crystal; symmetry; case; method; remark; result
TaP(001) (I4₁md) on CdTe(100) (F4̄3m); -; -; r2SCAN+rVV10; this method failed a lab check: work of separation; work of separation 1.01 J/m²
Ti6Pd5Au; Immm; -; DFT-r2SCAN; -; "field gradient Vzz (Au) -11.4 ×10²¹ V/m²; field gradient's asymmetry (Au) 0.01; quadrupole coupling size (Au) 151 MHz; highest NQR line (Au) 75.6 MHz"
TiP-type HfP; -; conduction electrons; r2SCAN with spin–orbit coupling; The undoped crystal's own electrons and holes change the coefficient by 10 μV/K or more up to 10²¹ per cm³ at 300 K, up to 10²¹ at 600 K and up to 10²¹ at 900 K, and the second set's often at heavier doping and lower temperature too. Those values hang on the overlap, and on giving electrons and holes the same relaxation time. r2SCAN can close a real gap; "Seebeck coefficient at 300 K (doping 1e+18 per cm³) -15 μV/K; Seebeck coefficient at 300 K (doping 1e+19 per cm³) -15 μV/K"
Fe6IrGe; P4/mmm; 193Ir Mössbauer spectrum; DFT-r2SCAN; -; "quadrupole splitting (Ir) -0.69 mm/s; field gradient Vzz (Ir) -4.48 ×10²¹ V/m²; field gradient's asymmetry (Ir) 0.00"
Eu₂Os₂Si₂B; C2/m; -; DFT-r2SCAN; -; "quadrupole coupling size (Os) 168 MHz; highest NQR line (Os) 87.2 MHz"
Rb₃Y₃NpS₈; R3̄m; -; r2SCAN+rVV10; -; "electrons per atom (filled shells, S 3p) 4.8; band centre from the valence band top (filled shells, S 3p) -1.81 eV"
La₄NS₃Cl₃; P6₃mc; -; DFT-r2SCAN; -; hole polaron mass 3.1 m_e
MoN₂; P6₃/mmc; substitutional O impurity at the N site (ON); DD-RSH-CAM; -; "transition level above valence band (+1/0) 0.63 eV; transition level below conduction band (+1/0) 0.83 eV; transition level above valence band (0/-1) 0.80 eV; transition level below conduction band (0/-1) 0.66 eV"
CuGaSe2; P3m1; -; DFT-r2SCAN; -; "rms displacement along one axis at 0 K (Cu) 0.054 Å; rms displacement along one axis at 0 K (Ga) 0.045 Å; rms displacement along one axis at 0 K (Se) 0.043 Å"
SrAlF5; P21/c; Si on Al's site, site 4e at 0.3 0.21 0.66, in the growth that favours it most; r2SCAN with HSE06 band edges; -; formation energy with Fermi level in mid gap -0.62 eV
Y2AuGa; Amm2; 197Au Mössbauer spectrum; DFT-r2SCAN; -; "quadrupole splitting (Au) 2.93 mm/s; field gradient Vzz (Au) 27.3 ×10²¹ V/m²; field gradient's asymmetry (Au) 0.26"
Ta3Nb2Ir; Cmmm; -; DFT-r2SCAN; -; "field gradient Vzz (Ir) -14.9 ×10²¹ V/m²; field gradient's asymmetry (Ir) 0.14; quadrupole coupling size (Ir) 294 MHz; highest NQR line (Ir) 148 MHz"
TiO₂-II; -; native O interstitial (Oᵢ), under the most favorable growth conditions for the defect; r2SCAN with HSE06 band edges; -; formation energy with Fermi level at valence band top (charge +2) 1.04 eV
Ag₄AuGa₃; I4/mmm; 197Au Mössbauer spectroscopy; DFT-r2SCAN; -; "quadrupole splitting (Au) -0.78 mm/s; field gradient Vzz (Au) -7.37 ×10²¹ V/m²; field gradient's asymmetry (Au) 0.00"
Pd₅Pt; Cmmm; -; r2SCAN with spin–orbit coupling; -; "magnetic anisotropy constant 0.015 MJ/m³; magnetic anisotropy energy 0.0014 meV per magnetic atom"
CaIr₂Al₉; P6/mmm; -; DFT-r2SCAN; -; "quadrupole coupling size (Ir) 85.5 MHz; highest NQR line (Ir) 42.7 MHz"
Na₂TeO₄; Pbcn; positive charge carriers (holes); r2SCAN with spin–orbit coupling; The holes are so heavy that they may hop rather than move in bands, which the calculation assumes; "highest power factor over relaxation time (300 K) 7.5 ×10¹⁰ W/(m K² s); highest power factor over relaxation time (600 K) 7.4 ×10¹⁰ W/(m K² s); highest power factor over relaxation time (900 K) 5.9 ×10¹⁰ W/(m K² s)"
Ga₄GeO₈(201̄) (C2/m) on a PbI₂(0001) (P6₃mc) [4H polytype] substrate; -; -; r2SCAN+rVV10 with HSE06 band edges; this method missed its lab check; conduction offset (film less substrate) -1.07 eV
CrNiPd₄; C2/m; -; DFT-r2SCAN; -; "mean Bader basin volume (Cr) 10.4 Å³; mean Bader basin volume (Ni) 11.5 Å³; mean Bader basin volume (Pd) 15.8 Å³"
CsFeOsO6; P312; -; r2SCAN+U; -; "field gradient Vzz (Os) -12.6 ×10²¹ V/m²; field gradient's asymmetry (Os) 0.00; quadrupole coupling size (Os) 262 MHz; highest NQR line (Os) 131 MHz"
KAgZnCl₅; C2/c; -; r2SCAN+rVV10 shifted to the HSE06 gap; -; refractive index at 589 nm 1.40
amorphous zirconium-copper-molybdenum-nitrogen (31 at.% Zr, 27 at.% Cu, 26 at.% Mo and 16 at.% N); -; -; DFT-r2SCAN; "a learned potential made the glass; the density missed its lab check"; "Young's modulus 106.941 GPa; mean coordination by solid-angle shells 11.043; mean bond length by solid-angle shells 2.79 Å"
RaZnCm₂S₅; I4/mcm; -; r2SCAN with spin–orbit coupling; -; "magnetic anisotropy constant 0.68 MJ/m³; magnetic anisotropy energy 0.45 meV per magnetic atom"
bismuthinite (Bi2S3); Pnma; Cl on S's site, site 4c at 0.21 0.25 0.31, in the growth that favours it most; r2SCAN+rVV10 with HSE06 band edges; further charges may be stable; formation energy with Fermi level at valence band top (charge -1) 2.44 eV
a-La₂O₃; -; Ni interstitial defect (Niᵢ); DFT-HSE06; "this method failed its lab check; a learned potential made the glass"; "standard deviation over sites of the transition level above valence band (+3/+2) 0.10 eV; standard deviation over sites of the transition level above valence band (+2/+1) 0.29 eV; standard deviation over sites of the transition level above valence band (+1/0) 0.16 eV"
AuTe₂Cl; Cmcm; positive charge carriers (holes); r2SCAN with spin–orbit coupling; The undoped crystal's own electrons and holes change the coefficient by 10 μV/K or more up to 10²⁰ per cm³ at 300 K, up to 10²⁰ at 600 K and up to 10²⁰ at 900 K, and the second set's often at heavier doping and lower temperature too. Those values, of which some even have their sign reversed, hang on the overlap, and on giving electrons and holes the same relaxation time. r2SCAN can close a real gap. HSE06 gives these bands no gap; Seebeck coefficient at 600 K (doping 1e+18 per cm³) -4 μV/K
Sr₄Nb₃MoO₁₂; Im3̄m; -; DFT-r2SCAN; -; "Curie temperature 653 K; mean field temperature 774 K; Curie Weiss temperature 774 K"
ordered CsYbAs₀.₅P₀.₅; P4mm; -; r2SCAN+rVV10; -; electrons per atom (filled shells, Yb 4f) 13.8
Ta4AuC2S; P-6m2; 197Au Mössbauer spectrum; DFT-r2SCAN; -; "quadrupole splitting (Au) -4.62 mm/s; field gradient Vzz (Au) -43.5 ×10²¹ V/m²; field gradient's asymmetry (Au) 0.00"
Hf₂MoAu; P4/mmm; -; DFT-r2SCAN; -; "field gradient Vzz (Au) -24.9 ×10²¹ V/m²; field gradient's asymmetry (Au) 0.00; quadrupole coupling size (Au) 330 MHz; highest NQR line (Au) 165 MHz"
CdZnO2; Pna21; Li on Cd's site, in the growth that favours it most; r2SCAN with HSE06 band edges; -; formation energy with Fermi level in mid gap 1.29 eV
CrRh8Pt2; C2/m; -; r2SCAN with spin–orbit coupling; -; "orbital moments (spins along [0.49 0 1], Cr) 0.021 μB; orbital moments (spins along [0.49 0 1], Pt) 0.028 μB; orbital moments (spins along b, Cr) 0.007 μB; orbital moments (spins along b, Pt) 0.023 μB"